First-principles data

Compound & Symmetry & Functional & Result \\
\hline
Nb$_2$TaAsO$_{10}$ & Pm & r²SCAN & electron effective mass m* 0.75 m₀ \\
ordered InP$_{0.25}$As$_{0.75}$ & Amm2 & LDA & volumetric mass density 5.593 g cm⁻³; mean distance to the closest neighbouring atom 2.564 Å \\